DFT results

HCl-modified H-Si(110) (originally one H on each top Si, 1.6 HCl/nm² added), recoil ejection of SiHCl2 from the surface, single trajectory, recoil energy 4.212 eV, whole SiHCl₂ group kicked along the outward surface normal, 1 Si–Si bond to the surface, group's Si atom 1.09 Å below the topmost atom, 1.25 nm² cell, 0 K | r²SCAN molecular dynamics | restoring force on the SiHCl₂ group at t = 18.39 fs 1.82 eV/Å | restoring force on the SiHCl₂ group at t = 40.39 fs 2.01 eV/Å | restoring force on the SiHCl₂ group at t = 64.59 fs 1.91 eV/Å | restoring force on the SiHCl₂ group at t = 97.59 fs 1.67 eV/Å | restoring force on the SiHCl₂ group at t = 156.99 fs 0.31 eV/Å